First-principles data

We ran PET-MAD-S 1.6 (machine-learned potential) on AuNbTa (space group P4/nmm) and found that its lowest q = 0 optical phonon frequency ν_opt (minus sign if imaginary) is 72.07 cm^-1.
We ran DFT (PBEsol) on BaCuSn3 (space group I4mm) and found that its lowest q = 0 optical phonon frequency ν_opt (minus sign if imaginary) is 66.61 cm^-1.
When GaV4Ge (space group P4/mmm) (ε_biax = -2% in the (001) plane) is calculated with hybrid DFT (HSE06), the lowest q = 0 optical phonon frequency ν_opt (minus sign if imaginary) is 142.1 cm^-1.
When HgCd2S3 (space group Imm2) is calculated with DFT (PBEsol), the lowest q = 0 optical phonon frequency ν_opt (minus sign if imaginary) is 32.35 cm^-1, the average lattice thermal conductivity at room temperature is 2.359 W m-1 K-1 and the κl,avg (300 K, no isotope scattering) is 2.390 W m-1 K-1.
We ran DFT (PBEsol) on Cu2NaKSe2 (space group P-3m1) (ε_biax = -1% in the (0001) plane) and found that its lowest q = 0 optical phonon frequency ν_opt (minus sign if imaginary) is 49.73 cm^-1.
We ran DFT (PBEsol) on AlNiMoTi (space group F-43m) and found that its lowest q = 0 optical phonon frequency ν_opt (minus sign if imaginary) is 182.7 cm^-1.
When delafossite CuAlO2 (space group R-3m) (-2% biaxial strain in the (11-20) plane) is calculated with DFT (PBEsol), the lowest q = 0 optical phonon frequency ν_opt (minus sign if imaginary) is 147.1 cm^-1, the average lattice thermal conductivity at room temperature is 67.68 W m-1 K-1, the lattice thermal conductivity perpendicular to the c axis at room temperature is 62.56 W m-1 K-1, the phonon thermal conductivity along the c-axis at room temperature is 77.92 W m-1 K-1 and the κl,avg (300 K, no isotope scattering) is 68.83 W m-1 K-1. Experiment gives unstrained CuAlO2 (delafossite, R-3m) a thermal conductivity of 3.5 W/(m K) (298 K) and a thermal conductivity of 3.5 W/(m K) (298 K, bulk material).
When GaSc2YN4 (space group Cmmm) (ε_biax = -0.8% in the (001) plane) is calculated with PET-OMat-S (machine-learned potential), the lowest q = 0 optical phonon frequency ν_opt (minus sign if imaginary) is 59.54 cm^-1.
When Y2ScAg3O6 (space group C2/m) is calculated with DFT (PBEsol), the lowest q = 0 optical phonon frequency ν_opt (minus sign if imaginary) is 32.70 cm^-1, the average high-frequency dielectric constant is 5.465 and the orientationally averaged refractive index in the long-wavelength limit is 2.338.
We ran hybrid DFT (HSE06) on AlSc2N3 (space group C2/m) (applied [010]–[100] shear of +1.5%) and found that its lowest q = 0 optical phonon frequency ν_opt (minus sign if imaginary) is 101.7 cm^-1.
When GaAgSr2 (space group Amm2) is calculated with MACE-MPA-0 (machine-learned potential) (remark: doubtful: it relaxed to a cell whose proportions differ from the given one's by over 8%), the lowest q = 0 optical phonon frequency ν_opt (minus sign if imaginary) is 73.88 cm^-1.
When AlIn4P3As2 (space group R3m) is calculated with PET-MAD-S 1.6 (machine-learned potential), the lowest q = 0 optical phonon frequency ν_opt (minus sign if imaginary) is 35.22 cm^-1, the average lattice thermal conductivity at room temperature is 19.91 W m-1 K-1, the lattice thermal conductivity perpendicular to the c axis at room temperature is 22.05 W m-1 K-1, the phonon thermal conductivity along the c-axis at room temperature is 15.64 W m-1 K-1 and the κl,avg (300 K, no isotope scattering) is 19.95 W m-1 K-1.
When InAl6Sb3As4 (space group C2/m) is calculated with DFT (r2SCAN), the lowest q = 0 optical phonon frequency ν_opt (minus sign if imaginary) is 39.09 cm^-1.
We ran hybrid DFT (HSE06) on AlGaK2O4 (space group P2/m) and found that its lowest q = 0 optical phonon frequency ν_opt (minus sign if imaginary) is 128.7 cm^-1.
When Cu2Ca3 (space group Immm) is calculated with hybrid DFT (HSE06), the lowest q = 0 optical phonon frequency ν_opt (minus sign if imaginary) is 67.58 cm^-1.
When SnSr2O2SeS (space group Cm) (ε_biax = -1% in the (100) plane) is calculated with DFT (r2SCAN), the lowest q = 0 optical phonon frequency ν_opt (minus sign if imaginary) is 86.88 cm^-1, the average high-frequency dielectric constant is 4.965 and the orientationally averaged refractive index in the long-wavelength limit is 2.228.
When Pb3Sn2Se2Te3 (space group R3m) is calculated with DFT (PBEsol), the lowest q = 0 optical phonon frequency ν_opt (minus sign if imaginary) is 34.24 cm^-1.
When CoNi3Nb2 (space group R-3m) is calculated with DFT (r2SCAN), the lowest q = 0 optical phonon frequency ν_opt (minus sign if imaginary) is -25.46 cm^-1.
We ran DFT (PBEsol) on W2VN3 (space group R32) and found that its lowest q = 0 optical phonon frequency ν_opt (minus sign if imaginary) is 195.1 cm^-1, its basal-plane resistivity due to electron-phonon scattering at room temperature is 15.55 μΩ·cm, its phonon resistivity ρph parallel to c at room temperature is 12.12 μΩ·cm, its electron-phonon coupling constant λ is 0.606 and its electron mean free path (EMFP) at room temperature is 4.965 nm.
We ran vdW-DF2 on MoNb5 (space group P4/mmm) and found that its lowest q = 0 optical phonon frequency ν_opt (minus sign if imaginary) is 53.60 cm^-1.
We ran DFT (r2SCAN) on Pb2CaSrO6 (space group Pmc21) (constrained to the SrCaTi2O6 lattice) and found that its lowest q = 0 optical phonon frequency ν_opt (minus sign if imaginary) is 58.39 cm^-1, its average high-frequency dielectric constant is 4.623 and its orientationally averaged refractive index in the long-wavelength limit is 2.150.
When hexagonal FeGe (space group P6/mmm) is calculated with MACE-MPA-0 (machine-learned potential), the lowest q = 0 optical phonon frequency ν_opt (minus sign if imaginary) is 120.3 cm^-1.
We ran MACE-MPA-0 (machine-learned potential) on BiLi4K2Sb (space group Pmm2) (uniaxially strained by -0.75% along [001]) and found that its lowest q = 0 optical phonon frequency ν_opt (minus sign if imaginary) is 59.77 cm^-1.
We ran r2SCAN+D3(BJ) on Zr2HfS6 (space group P-31m) and found that its lowest q = 0 optical phonon frequency ν_opt (minus sign if imaginary) is 61.97 cm^-1.
When hexagonal perovskite Ta4Ba5O15 (ε_biax = +3% in the (0001) plane) is calculated with DFT (PBEsol), the lowest q = 0 optical phonon frequency ν_opt (minus sign if imaginary) is 45.89 cm^-1, the average high-frequency dielectric constant is 4.816, the orientationally averaged refractive index in the long-wavelength limit is 2.195 and the ne − no is -0.145.
When BiMgO3 (space group R-3) (ε_biax = +1% in the (10-10) plane) is calculated with HISS, the lowest q = 0 optical phonon frequency ν_opt (minus sign if imaginary) is 99.49 cm^-1.
We ran DFT (r2SCAN) on Cd5S2SeTe2 (space group R3m) and found that its lowest q = 0 optical phonon frequency ν_opt (minus sign if imaginary) is 22.23 cm^-1, its average lattice thermal conductivity at room temperature is 3.154 W m-1 K-1, its lattice thermal conductivity perpendicular to the c axis at room temperature is 3.578 W m-1 K-1 and its κl,avg (300 K, no isotope scattering) is 3.194 W m-1 K-1.
We ran DFT (PBEsol) on K2CdGeTe4 (space group I-4) and found that its lowest q = 0 optical phonon frequency ν_opt (minus sign if imaginary) is 20.89 cm^-1.
When WRu3 (space group Pmmn) is calculated with MACE-MPA-0 (machine-learned potential), the lowest q = 0 optical phonon frequency ν_opt (minus sign if imaginary) is 82.10 cm^-1.
When Al2B (space group P-3m1) is calculated with HISS, the lowest q = 0 optical phonon frequency ν_opt (minus sign if imaginary) is 103.8 cm^-1.
We ran DFT (PBEsol) on Bi2Sc6SbS3 (space group C2/m) (uniaxially strained by +0.8% along [010]) and found that its lowest q = 0 optical phonon frequency ν_opt (minus sign if imaginary) is 70.11 cm^-1.
We ran DFT (PBEsol) on PdRuNb (space group P63/mmc) and found that its lowest q = 0 optical phonon frequency ν_opt (minus sign if imaginary) is 88.04 cm^-1, its basal-plane resistivity due to electron-phonon scattering at room temperature is 37.80 μΩ·cm, its phonon resistivity ρph parallel to c at room temperature is 23.25 μΩ·cm, its electron-phonon coupling constant λ is 0.518 and its electron mean free path (EMFP) at room temperature is 4.967 nm.